Compound	Symmetry	System	Theory	Remark	Result
one boron atom introduced into the amorphous WSi2 structure	-	single model, transition state limiting the easiest long-range path, neighbours Si (1.96 Å), W (2.08 Å), W (2.13 Å), W (2.18 Å), ZPE not included	r²SCAN	not checked against measurements; the glass itself settled at a site, which makes this unsure; a site's energy may be too low, if the glass itself settled; a most stable site has a host atom moved to another place, and a lower one may have been missed; for H in metallic glasses such barriers are mostly above the measured ones; a learned potential made the glass	activation energy of diffusion 2.40 eV
alpha-quartz SiO2	No. 154	Al-Al pair (AlSi–AlSi), global-minimum configuration found for each charge state	HSEsol	not checked against measurements	relaxation volume (charge +1, Fermi level at the valence band top) 18.9 Å³; relaxation volume (charge +1, Fermi level at the conduction band bottom) 35.5 Å³
orthorhombic perovskite ZrPbO3	No. 55	Pb-site Bi (BiPb), Wyckoff position 4h, coordinated by 8 O at 2.73 Å on average	r²SCAN	-	unpaired electrons (charge +3) 0.0; unpaired electrons (charge +1) 0.0; unpaired electrons (charge -5) 0.0
amorphous In-Ga-Zn oxide (In:Ga:Zn = 3:1:2)	-	O atom (bonded to 4 In; 2.69 Å from the defect) at interstitial H (charge -1; as H on metal; nearest metals Zn at 1.7 Å, In at 1.9 Å, In at 2.2 Å, In at 2.8 Å and In at 3.2 Å)	r²SCAN	such values missed their lab check; a learned potential made the glass; usually not the lowest form at this charge	quadrupole coupling C_Q of ¹⁷O 3.68 MHz; field-gradient asymmetry η 0.27
(110)Si/SiO2 structure	-	added O atom (bonded to 1 H at 0.97 Å and 1 Si at 1.60 Å with an angle of 120°; 4.8 Å into the amorphous SiO2 from the interface) at a Si dangling bond (backed by three O) with added OH (charge 0; 4.5 Å into the amorphous SiO2 from the interface) in a stack	PBEsol ΔSCF on HSE06 geometries	atoms' shifts narrowly missed their lab check; one small model of the interface	core-level O 1s binding-energy shift (relative to the mean line inside the amorphous SiO2 without the defect) -0.43 eV; initial-state part of the O 1s shift (relative to the mean line inside the amorphous SiO2 without the defect) -0.69 eV; final-state (screening) part of the O 1s shift (relative to the mean line inside the amorphous SiO2 without the defect) 0.26 eV
bare (10-10)-oriented AlN surface	-	ordered monolayer of the phosphonic acid C6H7O3P (R-PO(OH)2 → RPO3H* + H*, R = phenyl, H* on a surface anion), molecular coverage 3.24 nm⁻², 1 per periodic cell	optB88-vdW on rev-vdW-DF2 geometries	not checked against measurements; protons moved, so the layer isn't quite the equation's product	reaction energy per molecule (from the uncoated surface and the gas, negative if favourable) -7.08 eV
atomic I adsorbed on Si-terminated C54-TiSi2(111) precovered with 1.7 C6H6 per nm²	-	supercell area of 1.82 nm²	r2SCAN+rVV10//rev-vdW-DF2	the same calculation in rev-vdW-DF2 missed its lab check on clean surfaces	adsorption energy (negative if bound) -2.54 eV
MgO	-	Mg-site Rh (RhMg), charge +2, spin 1/2, about D4h symmetry, nucleus: Rh with 6 O at 1.99 to 2.04 Å, part of the defect and with the most spin	r2SCAN on HSE06 geometries	transition-metal guests' couplings missed their lab check; the orbital term is left out, and may be large	isotropic ¹⁰³Rh hyperfine coupling a 44.5 MHz; axial ¹⁰³Rh hyperfine coupling b (A∥ = a + 2b) 21.6 MHz
reaction in water of the OH⁻ anion with the silicon nitride model compound SiF3-N(SiH3)2 to break the Si–N bond	-	associative pathway, 6 additional explicit waters, etchant concentration 1 mol/L	LC-ωPBE-D3(BJ)/SMD//B3LYP-D4	this method missed its lab check	Gibbs energy of the reactant complex relative to the separated reactants (25 °C) 33.5 kJ/mol; Gibbs energy of the first intermediate relative to the separated reactants (adduct, 25 °C) -74.6 kJ/mol; Gibbs energy of the second intermediate relative to the separated reactants (adduct, 25 °C) -37.5 kJ/mol; Gibbs energy of the third transition state relative to the separated reactants (3 H transfers, 25 °C) -5.7 kJ/mol; Gibbs energy of the third intermediate relative to the separated reactants (adduct, 25 °C) -62.7 kJ/mol; Gibbs energy of the product complex relative to the separated reactants (25 °C) -96.7 kJ/mol
a single Au adatom on Pt(111) under 1.5% of biaxial tension	-	-	GGA-PBEsol	-	distance to the nearest Pt atom (at its lowest site) 2.64 Å; height above the clean surface's outermost atom (at its lowest site) 1.99 Å; Bader charge (at its lowest site) 0.00 e; magnitude of its Hirshfeld spin moment (at its lowest site) 0.00 μB; energy in the hcp hollow less that in the fcc hollow 0.148 eV
a-Ru72Ta18N10	-	melt-and-quench structure, atoms held fixed	r2SCAN + Kubo-Greenwood on PBEsol geometries	this method missed its lab check on glasses; a learned potential made the glass	residual resistivity 126 μΩ cm
the aqueous cleavage of the Ti-N bond of TiF3-NH2 (a cluster model of the oxidised surface of a nitride of Ti) by HF	-	3 further explicit waters, etchant at 1 mol/L, a path on which the metal first binds the new group	ωB97M-V/SMD//B3LYP-D4	this method missed its lab check; the change with temperature is unreliable; the metal has fewer neighbors than in many solids, so may react far more easily than its film; the metal may hold too few waters; ωB97M-V's barriers on metals are below measured ones	Gibbs energy barrier at 80 °C (largest rise from the reactants or any minimum reached first) 63.8 kJ/mol; log10 of the Eyring rate per bond in s⁻¹ (80 °C, 1 mol/L of etchant) 3.4
fluorine at a Σ3 (112)[1-10] symmetrical tilt grain boundary in face-centered cubic iridium	-	Ir-site substitution, solute areal density 5.52 nm⁻²	r2SCAN + Landauer transport	this method missed its lab check on pure metals' clean boundaries; may not be converged	specific resistance added to the clean boundary's 0.224 fΩ m²; specific resistance 0.799 fΩ m²; mean electron reflection probability 61.5 %; Landauer conductance per area 0.7699 ×10¹⁵ S/m²
wurtzite GaN	P63mc	Zn on Ga's site next to a vacancy of N, in its lowest form at each charge	HSE	not checked against measurements	lowest principal value of the elastic dipole (positive if it expands the crystal) (charge 0) -1.7 eV; middle principal value of the elastic dipole (positive if it expands the crystal) (charge 0) -1.7 eV; highest principal value of the elastic dipole (positive if it expands the crystal) (charge 0) -0.5 eV
the aqueous cleavage of the Ge-O bond of Ge(GeH3)3-OGeH3 (a cluster model of germanium's native oxide) by HF with H3O⁺	-	3 further explicit waters, etchant at 1 mol/L, its parts already together, associative path	PBE0-D3(BJ)/SMD//B3LYP-D4	this method missed its lab check	Gibbs energy barrier at 25 °C (largest rise from the reactants or any minimum reached first) 21.9 kJ/mol; log10 of the Eyring rate per bond in s⁻¹ (25 °C, 1 mol/L of preassociated etchant) 9.0
monoclinic ZrO2	P21/c	W on Zr's site, charge -1, spin 3/2, about C1 symmetry, nucleus: O with 3 Zr at 2.14 to 2.25 Å and 1 W at 2.15 Å, 2.15 Å from the atom with the most spin	r2SCAN on HSE06 geometries	-	quadrupole coupling eQVzz/h of ¹⁷O -1.72 MHz; net spin on the atom (in its Voronoi cell) 0.076 electrons